CaMg3O4 in Cmmm, orthorhombic, point defect Bi_Ca, 1/6 substitution
functional: HSE
computed largest spacing between adjacent energy levels near the Fermi level: 3.032 eV
computed ε(lowest unoccupied) − ε(highest occupied): 1.420 eV
net μ_spin per cell: 1 μ_B
maximum local spin moment: 0.174 μ_B

SnGe2Te3 in Cm, monoclinic, point defect Li_Ge (site 4 of 4), 1/12 substitution
functional: HSE
computed largest spacing between adjacent energy levels near the Fermi level: 0.718 eV
computed ε(lowest unoccupied) − ε(highest occupied): 0.000 eV